C10H16O4S2 (P-1) was studied in r2SCAN+rVV10, where its energy offset between the first and second valence bands equals 0.16 eV.
AlInCu2Te4 (I-4) was studied in r2SCAN+rVV10, where its energy offset between the first and second valence bands equals 0.00 eV.
Within r2SCAN+rVV10, Hg2Cs3Br5Cl2 (I4/mmm) is found to have an energy offset between the first and second valence bands of 0.00 eV.
Within r2SCAN+rVV10, C2H2KN9 (P21/c) is found to have an energy offset between the first and second valence bands of 0.00 eV.
HfBa2S4 (P21/m) was studied in r2SCAN+rVV10, where its energy offset between the first and second valence bands equals 0.00 eV.
Within r2SCAN, ZnSr3O4 (Cmmm) is found to have an energy offset between the first and second valence bands of 0.01 eV.
Within r2SCAN+rVV10, CaTlRbBr6 (P-31c) is found to have an energy offset between the first and second valence bands of 0.00 eV.
Within r2SCAN, SrCaSn (Pnma) is found to have an energy offset between the first and second valence bands of 0.14 eV.
C3H11IN2 (P21/c) was studied in r2SCAN+rVV10, where its energy offset between the first and second valence bands equals 0.00 eV.
Within r2SCAN+rVV10, AgK5Cl6 (C2/m) is found to have an energy offset between the first and second valence bands of 0.01 eV.
Within r2SCAN, Sn4AuK3 (Pmmn) is found to have an energy offset between the first and second valence bands of 0.00 eV.
Within r2SCAN+rVV10, Bi2Mg4RbAs (P4/mmm) is found to have an energy offset between the first and second valence bands of 0.11 eV.
Within r2SCAN+rVV10, HgPbBaO2I2 (Cm) is found to have an energy offset between the first and second valence bands of 0.12 eV.
Within r2SCAN, Rh3InNa4O8 (R-3m) is found to have an energy offset between the first and second valence bands of 0.13 eV.
Within r2SCAN, ZnSrAs2O7 (P21/c) is found to have an energy offset between the first and second valence bands of 0.00 eV.
Er2DyCs3Te6 (C2/m) was studied in r2SCAN+rVV10, where its energy offset between the first and second valence bands equals 0.00 eV.
PdTlKBr6 (C2) was studied in r2SCAN+rVV10, where its energy offset between the first and second valence bands equals 0.20 eV.
TiPdO4 (I41md) was studied in r2SCAN, where its energy offset between the first and second valence bands equals 0.17 eV.
Within r2SCAN+rVV10, CaLaAgSe3 (Cmcm) is found to have an energy offset between the first and second valence bands of 0.05 eV.
Pd2FrS3 (R-3m) was studied in r2SCAN+rVV10, where its energy offset between the first and second valence bands equals 0.00 eV.
Within r2SCAN+rVV10, PaBaRbS4 (I4mm) is found to have an energy offset between the first and second valence bands of 0.29 eV.
Bi2Au2NaRb3 (Pm) was studied in r2SCAN+rVV10, where its energy offset between the first and second valence bands equals 0.11 eV.
Within r2SCAN, InAgNa2F6 (R3) is found to have an energy offset between the first and second valence bands of 0.00 eV.
SnTlRbF6 (P-31c) was studied in r2SCAN, where its energy offset between the first and second valence bands equals 0.18 eV.